Calculated properties

Zr15Ni16Sn14Sb2 (Cm, No. 8); r2SCAN meta-GGA; total magnetic moment per atom: 0.0 μB/atom
LiCuZnAl2Se2S3 (C222_1, No. 20); r2SCAN meta-GGA; total magnetic moment per atom: 0.0 μB/atom
Ti25Pd27Sn26 (R3, No. 146); r2SCAN meta-GGA (remark: the magnetic order is undecided); total magnetic moment per atom: 0.0 μB/atom
LiNbW3S8 (P63/mmc); r2SCAN meta-GGA; total magnetic moment per atom: 0.0 μB/atom